Within r2SCAN+D3(BJ)+SOC, an isolated sheet of ordered Ga2S1.5Te1.5 (Cm) (2 monolayers) is found to have a theoretical band gap of 0.00 eV.